Formula; Space group; Theory; Debye-averaged speed of sound [km s⁻¹]; max. P-wave velocity V_P over all directions [km s⁻¹]; Lowest elastic wave velocity along any direction [km s⁻¹]; Acoustic impedance Z (polycrystal) [MRayl]; Amorphous limit of the lattice thermal conductivity at 300 K from the Cahill model [W m-1 K-1]
YAl3O6; C2/m; DFT-r2SCAN; 5.56; 9.48; 3.97; 34.8; 1.51
2H-copper(I) aluminate; -; DFT-r2SCAN; 4.49; 10.79; 2.86; 39.7; 1.45